Simulation summary

As2MoRbRu (space group I-4m2, No. 119), +2.4% axial strain along [110] at fixed cross-section / PBEsol / density of states within about 0.2 eV of the Fermi level 0.635 states/eV per atom
AuNi (space group R-3m, No. 166), biaxially strained by -1% in the (0001) plane / PBE / magnetic moment 0.20 μB per atom
AsNb (space group I41md, No. 109), +3% [100] uniaxial strain / PBEsol / lowest optical phonon at the zone centre (negative if imaginary) 146.5 cm⁻¹
InN2Sc (space group Amm2, No. 38) / PBE / volume 12.3 Å³ per atom